DFT results

When boron orthophosphate (BPO₄) in C2 is calculated with revPBE+D3(BJ) (remark: doubtful: it includes the strain energy of another functional's geometry), the ΔE relative to the P3121 configuration is 206.5 meV atom⁻¹.